Computed values

monoclinic Tl2Mg3Br8 (thallium magnesium bromide) (C2/m); r2SCAN+rVV10 shifted to the HSE06 gap; direct absorption edge (α = 1 μm⁻¹) 4.70 eV; theoretical absorption edge offset above Eg 0.08 eV; direct absorption edge (α = 10 μm⁻¹) 4.95 eV; 589 nm absorption coefficient due to k-conserving transitions 0.00 per μm; ideal solar cell efficiency for a 0.5 μm thick absorber with direct absorption only 0.0 %